r2SCAN run on Ge7Sn (P3m1, No. 156), neutral Ge monovacancy (site 1 of 7), Sn-rich limit, 32-atom supercell finished: E_form = 2.52 eV
PBE+D3(BJ) run on Ga5AlAs6 (R3), neutral As vacancy (site 4 of 4), 24-atom cell, from the pure elements (remark: doubtful: it includes the strain energy of another functional's geometry) finished: E_form = 3.20 eV
PBE run on Ru (ruthenium), neutral vacancy, 36-atom cell, μi = μi(pure element) (remark: doubtful: it includes the strain energy of another functional's geometry) finished: E_form = 2.41 eV
PBEsol run on CuMnSb (I-4m2, No. 119), neutral Mn monovacancy, 24-atom cell, μi = μi(pure element) finished: E_form = -0.79 eV
MACE-MPA-0+D3(BJ) (machine-learned potential) run on InGaAlN3 (Imm2), neutral In vacancy, 30-atom cell, from the pure elements finished: E_form = 5.56 eV
PET-OMat-S (machine-learned potential) run on AsGa2InP2 (Cm, No. 8), neutral Ga monovacancy, 30-atom cell, μi = μi(pure element) finished: E_form = 3.63 eV
PET-OMAD-S (machine-learned potential) run on AlAsIn2Sb2 (P3m1, No. 156), neutral As antisite on the In site (next to 4 Sb), 24-atom cell, μi = μi(pure element) finished: E_form = 0.95 eV
PBE run on Ge7Si (R3, No. 146), neutral Ge monovacancy (site 2 of 3), Ge-rich limit, 32-atom supercell (remark: doubtful: it includes the strain energy of another functional's geometry) finished: E_form = 0.45 eV
PET-OMat-S (machine-learned potential) run on GePt8Si3 (P2/m, No. 10), neutral Pt monovacancy (next to 1 Ge, 6 Pt and 3 Si), 24-atom cell, μi = μi(pure element) finished: E_form = 1.44 eV
MACE-MPA-0 (machine-learned potential) run on Co7Ge6Ti4 (Im-3m, No. 229), neutral Ti monovacancy, 34-atom cell, μi = μi(pure element) finished: E_form = 2.72 eV
r2SCAN run on AlAs5Ga4 (Cm, No. 8), neutral As interstitial, 30-atom cell, μi = μi(pure element) (remark: doubtful: it includes the strain energy of another functional's geometry) finished: E_form = 4.11 eV
r2SCAN run on AuLa (Cmcm, No. 63), neutral La monovacancy, in-plane strain: -0.5% biaxial, plane: (001), cell size: 24 atoms, μ_La at the La-rich limit finished: E_form = 2.61 eV
MACE-MPA-0 (machine-learned potential) run on Ce2S6Zr (P-3m1, No. 164), neutral Ce antisite on the Zr site, 36-atom cell, μi = μi(pure element) finished: E_form = -1.24 eV
WC run on rutile hafnium oxide, neutral Hf monovacancy, O-rich limit, 24-atom supercell (remark: doubtful: it includes the strain energy of another functional's geometry) finished: E_form = 7.11 eV
PBEsol run on AlN2Sc (P4/mmm, No. 123), neutral N monovacancy (next to 4 Al and 2 Sc), 32-atom cell, μi = μi(pure element) finished: E_form = 3.44 eV
LDA run on Li2CaSiO4 (lithium calcium silicate) (I-42m, No. 121), neutral Ca monovacancy, 32-atom cell, μi = μi(pure element) (remark: doubtful: it includes the strain energy of another functional's geometry) finished: E_form = 9.92 eV
PET-OMat-S (machine-learned potential) run on L12 CdPt3, neutral Cd monovacancy, Pt-rich limit, 32-atom supercell finished: E_form = 1.06 eV
vdW-DF2 run on Ba2NbO6Ti (P4/mmm, No. 123), neutral Ti interstitial, 30-atom cell, μi = μi(pure element) (remark: doubtful: it includes the strain energy of another functional's geometry) finished: E_form = 6.20 eV
r2SCAN+D3(BJ) run on Si8Ti3W (C2, No. 5), neutral W antisite on the Ti site (site 2 of 2), 36-atom cell, μi = μi(pure element) (remark: doubtful: it includes the strain energy of another functional's geometry) finished: E_form = 2.18 eV
PBE run on C2SiZr (P3m1, No. 156), neutral Si antisite on the Zr site (site 3 of 3), 36-atom cell, μi = μi(pure element) (remark: doubtful: it includes the strain energy of another functional's geometry) finished: E_form = -0.07 eV
PBEsol run on CHf3N2 (C2/m, No. 12), neutral C monovacancy, 30-atom cell, μi = μi(pure element) finished: E_form = 1.95 eV
PBEsol run on CsBe2BO3F2 (R32), neutral F vacancy, 36-atom cell, from the pure elements finished: E_form = 6.66 eV
PBE run on LiNaS2 (P3m1, No. 156), neutral Li monovacancy (site 2 of 4), 48-atom cell, μi = μi(pure element) finished: E_form = 2.22 eV
r2SCAN run on GeMo3Si5 (Fmm2, No. 42), neutral Mo monovacancy (next to 1 Ge and 9 Si), 27-atom cell, μi = μi(pure element) finished: E_form = 4.00 eV